First-principles data

Crystal, Space group, Case, Theory, Result
AgS8Sc5, F-43m, -, DFT-PBEsol, "elastic stiffness coefficient c44 27.07 GPa; Poisson's ratio νH in the Hill approximation 0.379; polycrystalline P-wave velocity 5.692 km/s; speed of sound (shear waves, polycrystal) 2.515 km/s; Debye temperature from elastic wave velocities 304.7 K"
ZrHf2S3Se3, P3m1, -, rVV10, computed E_gap 0.61 eV
NbTa2W3, P-3m1, -, DFT-PBEsol, average DOS within approximately ±0.2 eV of the Fermi level 0.733 states/eV per atom; Voigt–Reuss–Hill shear modulus 78.13 GPa; modulus of elasticity (Hill average) 212.9 GPa; elastic stiffness coefficient c11 356.2 GPa; elastic stiffness coefficient c12 204.8 GPa; elastic stiffness coefficient c13 211.9 GPa
Al2In2PSb3, R3m, "(0001) biaxial strain, ε = -2%", DFT-PBEsol, computed E_gap 0.00 eV